Computed values

[r2SCAN+D3(BJ)] hexagonal GaTe (space group P63/mmc), Be substituting for Ga, 1 in 16: lattice constant a = 4.066 Å, lattice constant c = 16.63 Å, mean distance from the doped site to its 4 nearest neighbours = 2.416 Å, change in volume per atom = -2.392 %
[HSE06+D3(BJ)] In8Te3Se4S (space group No. 6), S_{Te}^0 (site 1 of 3), 32-atom cell, chemical potentials of the pure elements (remark: doubtful: it includes the strain energy of another functional's geometry): defect formation energy = -0.50 eV